First-principles data

LC-ωPBE-D3(BJ)/SMD//B3LYP-D4 with no outer waters gives the aqueous equilibrium [Pd(H2O)4]²⁺ + C5H7O2⁻ ⇌ [Pd(C5H7O2)(H2O)2]⁺ + 2 H2O (ligand, in any protonation state: acetylacetonate) (remark: the same calculation in ωB97M-V/SMD missed its lab check; the method's mean absolute error on like measurements is 8.8 log units; a structure keeps a stray imaginary mode) a log K for binding at 25 °C of 28.1.

DLPNO-CCSD(T)/CBS//B3LYP-D4 plus ωB97M-V/SMD solvation with no outer waters gives the substitution of NH3 for H2O in aqueous [Hg(H2O)6]²⁺ to form [Hg(NH3)(H2O)5]²⁺ (remark: the same calculation in ωB97M-V/SMD missed its lab check; the method's mean absolute error on like measurements is 9.5 log units) a log K for binding at 25 °C of 11.5.

ωB97M-V/SMD//B3LYP-D4 with no outer waters predicts that the substitution of C2H3N3 for H2O in aqueous [Zn(C2H3N3)(H2O)5]²⁺ to form [Zn(C2H3N3)2(H2O)4]²⁺ (ligand, in any protonation state: 1,2,4-triazole) (remark: this method missed its lab check; the method's mean absolute error on like measurements is 8.1 log units) has a log K for binding at 25 °C of -1.3 and a ΔG°_rxn(25 °C) of 7.7 kJ/mol.

PBE0-D3(BJ)/SMD//B3LYP-D4 with no outer waters gives the formation of [Sc(C2H5NO2)(OH)(H2O)4]²⁺ and 2 H2O from [Sc(H2O)7]³⁺ and C2H4NO2⁻ in aqueous solution (ligand, in any protonation state: glycinate) (remark: the same calculation in ωB97M-V/SMD missed its lab check; the method's mean absolute error on like measurements is 8.8 log units) a log K for binding at 25 °C of 18.2.

PBE0-D3(BJ)/SMD//B3LYP-D4 with no outer waters gives the aqueous-phase complex formation equilibrium [Al(H2O)6]³⁺ + CH3O3S⁻ ⇄ [Al(CH3O3S)(H2O)5]²⁺ + H2O (ligand, in any protonation state: methanesulfonate) (remark: the same calculation in ωB97M-V/SMD missed its lab check; the method's mean absolute error on like measurements is 8.8 log units) a log K for binding at 25 °C of 5.2.

r2SCAN-D4/SMD//B3LYP-D4 with 12 explicit outer waters gives the aqueous-phase complex formation equilibrium [Fe(H2O)6]³⁺ + CHO2⁻ ⇄ [Fe(CHO2)(H2O)5]²⁺ + H2O (ligand, in any protonation state: formate) (remark: the same calculation in ωB97M-V/SMD missed its lab check; the method's mean absolute error on like measurements is 1.9 log units) a log K for binding at 25 °C of 5.4.

ωB97M-V/SMD//B3LYP-D4 with 12 explicit outer waters gives the aqueous binding of C6H4O2²⁻ to [Ni(H2O)6]²⁺ yielding [Ni(C6H4O2)(H2O)4] + 2 H2O (ligand, in any protonation state: catecholate) (remark: this method missed its lab check; the method's mean absolute error on like measurements is 1.8 log units) a log K for binding at 25 °C of 15.8 and a ΔG°_rxn(25 °C) of -90.2 kJ/mol.

LC-ωPBE-D3(BJ)/SMD//B3LYP-D4 with no outer waters gives the aqueous-phase reaction of [Cu(H2O)4]⁺ with NO3⁻ giving [Cu(NO3)(H2O)3] + H2O (ligand, in any protonation state: nitrate) (remark: the same calculation in ωB97M-V/SMD missed its lab check; the method's mean absolute error on like measurements is 8.8 log units) a log K for binding at 25 °C of 0.5.